Computed values

PBEsol gives V_{Ta}⁰ (site 1 of 2) in TaSi₂C₃ [#156] (48-atom cell, from the pure elements) a formation energy E_f of 3.94 eV.
PBE gives a sheet of HfZrSe₂Te₂ [#10] (1 layer) a WF of 4.86 eV.